Computed values

gaseous Mo(O)Et, name: ethyloxomolybdenum by binary-encounter-Bethe (BEB) theory on Hartree-Fock orbitals with an ωB97M-V threshold (remark: not checked against measurements; Hartree-Fock's electronic state may differ from DFT's) → peak total electron-impact ionization cross section 11.6 Å², electron energy at the peak of the ionization cross section 77 eV
gaseous SnOF, name: fluorooxotin by binary-encounter-Bethe (BEB) theory on Hartree-Fock orbitals with an ωB97M-V threshold → peak total electron-impact ionization cross section 5.54 Å²
gaseous InHEt2, name: diethylhydridoindium by binary-encounter-Bethe (BEB) theory on Hartree-Fock orbitals with an ωB97M-V threshold (remark: not checked against measurements) → peak total electron-impact ionization cross section 15.9 Å², electron energy at the peak of the ionization cross section 74 eV
gaseous MoO2Cl(OiPr), name: chloro(isopropoxo)dioxomolybdenum by binary-encounter-Bethe (BEB) theory on Hartree-Fock orbitals with an ωB97M-V threshold (remark: not checked against measurements; Hartree-Fock's electronic state may differ from DFT's) → peak total electron-impact ionization cross section 17.3 Å², electron energy at the peak of the ionization cross section 88 eV
gaseous Zn(OSiH3), name: (siloxo)zinc by binary-encounter-Bethe (BEB) theory on Hartree-Fock orbitals with an ωB97M-V threshold (remark: not checked against measurements) → peak total electron-impact ionization cross section 8.23 Å², electron energy at the peak of the ionization cross section 77 eV
gaseous MoCl(NH2), name: amidochloromolybdenum by binary-encounter-Bethe (BEB) theory on Hartree-Fock orbitals with an ωB97M-V threshold (remark: not checked against measurements; Hartree-Fock's electronic state may differ from DFT's) → peak total electron-impact ionization cross section 10.9 Å², electron energy at the peak of the ionization cross section 71 eV
gaseous BiI, name: bismuth monoiodide by binary-encounter-Bethe (BEB) theory on Hartree-Fock orbitals with an ωB97M-V threshold (remark: not checked against measurements) → peak total electron-impact ionization cross section 11.1 Å², electron energy at the peak of the ionization cross section 48 eV
gaseous SCl2, name: sulfur dichloride by binary-encounter-Bethe (BEB) theory on Hartree-Fock orbitals with an ωB97M-V threshold → peak total electron-impact ionization cross section 9.47 Å²
gaseous Nb(vinyl)F4, name: tetrafluoro(vinyl)niobium by binary-encounter-Bethe (BEB) theory on Hartree-Fock orbitals with an ωB97M-V threshold (remark: not checked against measurements; Hartree-Fock's electronic state may differ from DFT's) → peak total electron-impact ionization cross section 11.1 Å², electron energy at the peak of the ionization cross section 104 eV
gaseous Mo(CO)4(NH3), name: amminetetracarbonylmolybdenum by binary-encounter-Bethe (BEB) theory on Hartree-Fock orbitals with an ωB97M-V threshold (remark: not checked against measurements; Hartree-Fock's electronic state may differ from DFT's) → peak total electron-impact ionization cross section 19.6 Å², electron energy at the peak of the ionization cross section 84 eV
gaseous HfCl4(NHMe2), name: tetrachloro(dimethylamine)hafnium by binary-encounter-Bethe (BEB) theory on Hartree-Fock orbitals with an ωB97M-V threshold (remark: not checked against measurements; Hartree-Fock's electronic state may differ from DFT's) → peak total electron-impact ionization cross section 23.1 Å², electron energy at the peak of the ionization cross section 74 eV
gaseous Si(SiMe3)F3, name: trifluoro(trimethylsilyl)silane by binary-encounter-Bethe (BEB) theory on Hartree-Fock orbitals with an ωB97M-V threshold (remark: not checked against measurements) → peak total electron-impact ionization cross section 15.9 Å², electron energy at the peak of the ionization cross section 84 eV
gaseous WCl6, name: tungsten hexachloride by binary-encounter-Bethe (BEB) theory on Hartree-Fock orbitals with an ωB97M-V threshold (remark: not checked against measurements; Hartree-Fock's electronic state may differ from DFT's) → peak total electron-impact ionization cross section 21.6 Å², electron energy at the peak of the ionization cross section 73 eV
gaseous SiHEt3, name: triethylsilane by binary-encounter-Bethe (BEB) theory on Hartree-Fock orbitals with an ωB97M-V threshold (remark: not checked against measurements) → peak total electron-impact ionization cross section 20.4 Å², electron energy at the peak of the ionization cross section 72 eV
gaseous Al(O2CH)2, name: bis(formato)aluminium by binary-encounter-Bethe (BEB) theory on Hartree-Fock orbitals with an ωB97M-V threshold (remark: not checked against measurements) → peak total electron-impact ionization cross section 10.9 Å², electron energy at the peak of the ionization cross section 90 eV
gaseous HfH4, name: hafnium tetrahydride by binary-encounter-Bethe (BEB) theory on Hartree-Fock orbitals with an ωB97M-V threshold (remark: not checked against measurements; Hartree-Fock's electronic state may differ from DFT's) → peak total electron-impact ionization cross section 6.94 Å², electron energy at the peak of the ionization cross section 58 eV
gaseous C(OH), name: hydroxocarbon by binary-encounter-Bethe (BEB) theory on Hartree-Fock orbitals with an ωB97M-V threshold (remark: not checked against measurements) → peak total electron-impact ionization cross section 3.61 Å², electron energy at the peak of the ionization cross section 86 eV
gaseous IrCp(CO)(SMe2), name: carbonyl(cyclopentadienyl)(dimethyl sulfide)iridium by binary-encounter-Bethe (BEB) theory on Hartree-Fock orbitals with an ωB97M-V threshold (remark: not checked against measurements; Hartree-Fock's electronic state may differ from DFT's) → peak total electron-impact ionization cross section 29.0 Å², electron energy at the peak of the ionization cross section 74 eV
gaseous Rh(allyl)(CO), name: (allyl)(carbonyl)rhodium by binary-encounter-Bethe (BEB) theory on Hartree-Fock orbitals with an ωB97M-V threshold (remark: not checked against measurements; Hartree-Fock's electronic state may differ from DFT's) → peak total electron-impact ionization cross section 16.1 Å², electron energy at the peak of the ionization cross section 79 eV
gaseous Rh(acac)(C4H6), name: (acetylacetonato)(butadiene)rhodium by binary-encounter-Bethe (BEB) theory on Hartree-Fock orbitals with an ωB97M-V threshold (remark: not checked against measurements; Hartree-Fock's electronic state may differ from DFT's) → peak total electron-impact ionization cross section 28.9 Å², electron energy at the peak of the ionization cross section 80 eV
gaseous Rh(PH3), name: (phosphine)rhodium by binary-encounter-Bethe (BEB) theory on Hartree-Fock orbitals with an ωB97M-V threshold (remark: not checked against measurements; Hartree-Fock's electronic state may differ from DFT's) → peak total electron-impact ionization cross section 11.6 Å², electron energy at the peak of the ionization cross section 68 eV
gaseous SnI3, name: tin triiodide by binary-encounter-Bethe (BEB) theory on Hartree-Fock orbitals with an ωB97M-V threshold (remark: not checked against measurements) → peak total electron-impact ionization cross section 19.3 Å², electron energy at the peak of the ionization cross section 52 eV
gaseous GeCpCl3, name: trichloro(cyclopentadienyl)germane by binary-encounter-Bethe (BEB) theory on Hartree-Fock orbitals with an ωB97M-V threshold (remark: not checked against measurements) → peak total electron-impact ionization cross section 21.9 Å², electron energy at the peak of the ionization cross section 72 eV
gaseous ReO2Cl, name: chlorodioxorhenium by binary-encounter-Bethe (BEB) theory on Hartree-Fock orbitals with an ωB97M-V threshold (remark: not checked against measurements; Hartree-Fock's electronic state may differ from DFT's) → peak total electron-impact ionization cross section 9.21 Å², electron energy at the peak of the ionization cross section 88 eV